We ran r2SCAN meta-GGA on stannite Cu2HgGeTe4 [#121] and found that its r2SCAN electron-phonon coupling constant λ at a doping of 0.05 holes per atom is 0.146, its logarithmic average phonon frequency ω_log at 0.05 holes per atom in r2SCAN is 7.9 meV, its superconducting T_c from an anisotropic r2SCAN calculation at a hole concentration of 0.05 per atom is 0.0 K and its r2SCAN T_c for p-type doping of 0.05 holes per atom is 0.0 K.
When monoclinic RbSbS3 [#4] is calculated with r2SCAN meta-GGA, the r2SCAN electron-phonon coupling constant λ at a doping of 0.05 holes per atom is 0.437, the logarithmic average phonon frequency ω_log at 0.05 holes per atom in r2SCAN is 8.5 meV, the superconducting T_c from an anisotropic r2SCAN calculation at a hole concentration of 0.05 per atom is 0.6 K and the r2SCAN T_c for p-type doping of 0.05 holes per atom is 0.5 K.